Cu in Fm-3m, Ru-F pair (Ru on Cu's site and F on Cu's site), 108-site supercell, 4.34 Å apart, on lattice sites 4.37 Å apart, sharing 1 host neighbour / DFT-r2SCAN / change in the relaxation volume on pairing -0.2 Å³ / largest displacement of a host atom 0.07 Å / Bader charge of Ru -0.25 e / shortest Ru-Cu distance 2.54 Å / displacement of Ru off the lattice site 0.01 Å / Bader charge of F -0.75 e
Al in Fm-3m, Ti-Ti pair (Ti on Al's site), 108-site supercell, 3.85 Å apart, on lattice sites 3.99 Å apart, sharing 4 host neighbours / DFT-r2SCAN / change in the relaxation volume on pairing -0.3 Å³ / largest displacement of a host atom 0.04 Å / Bader charge of Ti 0.92 e / shortest Ti-Al distance 2.79 Å / displacement of Ti off the lattice site 0.07 Å
CuAl₂ (copper dialuminide) in I4/mcm, C_i-O_i defect pair, θ phase structure, 96-site supercell, 2.75 Å apart, sharing 2 host neighbours, C beside 4 Al, O beside 4 Al / DFT-r2SCAN / change in the relaxation volume on pairing 0.7 Å³ / largest displacement of a host atom 0.25 Å / Bader charge of C -2.55 e / shortest C-Al distance 1.95 Å / Bader charge of O -1.81 e / shortest O-Al distance 1.83 Å
Ru (elemental ruthenium) in P6₃/mmc, pair of Ti atoms, each substituting for Ru,, 96-site supercell, 5.06 Å apart, on lattice sites 5.06 Å apart, sharing 1 host neighbour / DFT-r2SCAN / change in the relaxation volume on pairing 0.0 Å³ / largest displacement of a host atom 0.03 Å / Bader charge of Ti 1.43 e / shortest Ti-Ru distance 2.64 Å / displacement of Ti off the lattice site 0.01 Å
Mo (molybdenum) in Im3̄m, defect pair of aluminum and off-center fluorine, each replacing one molybdenum atom,, 108-site supercell, 3.77 Å apart, on lattice sites 4.46 Å apart, sharing 2 host neighbours, F beside 5 Mo / DFT-r2SCAN / change in the relaxation volume on pairing -0.2 Å³ / largest displacement of a host atom 0.09 Å / Bader charge of Al 1.03 e / shortest Al-Mo distance 2.76 Å / displacement of Al off the lattice site 0.01 Å / Bader charge of F -0.79 e
Ir (iridium) in Fm3̄m, Cu_Ir + C_i defect complex, 108-site supercell, 4.33 Å apart, sharing 1 host neighbour, C beside 6 Ir / DFT-r2SCAN / change in the relaxation volume on pairing -0.1 Å³ / largest displacement of a host atom 0.13 Å / Bader charge of Cu 0.40 e / shortest Cu-Ir distance 2.65 Å / displacement of Cu off the lattice site 0.03 Å / Bader charge of C -0.61 e
Ag in Fm-3m, In-Pt pair (In on Ag's site and Pt on Ag's site), 108-site supercell, 4.14 Å apart, on lattice sites 4.11 Å apart, sharing 4 host neighbours / DFT-r2SCAN / change in the relaxation volume on pairing 0.5 Å³ / largest displacement of a host atom 0.04 Å / Bader charge of In 0.48 e / shortest In-Ag distance 2.92 Å / displacement of In off the lattice site 0.01 Å / Bader charge of Pt -0.52 e